First-principles data

Within r2SCAN+rVV10, H2 adsorbed on amorphous MoO3 with 4.1 OH per nm² (a model of molybdenum's native oxide), carrying the product of MoOCl4 → MoOCl3* + Cl* (1.46 nm² supercell) (remark: one patch of a glass that a learned potential made; the precursor's own reaction is doubtful) is found to have a d<sub>min</sub>(H_molecule–O_surface) of 2.99 angstrom and a net Bader charge on the adsorbed molecule of 0.00 e.